Computed values

Calculations on an As vacancy with added H near the interface of Al2O3 on Ga-terminated GaAs(001) (1.7 Å into the GaAs from interface 1, the upper cation-terminated (001) face of GaAs against Al2O3) with HISS (remark: one site in one model; the passivant doesn't stay bonded at the defect; includes a wider rearrangement of the stack; its depth differs with its charge; the same calculation in HSE06 missed its lab check) yield a defect transition level (+2/0) above E_V of GaAs of 0.55 eV.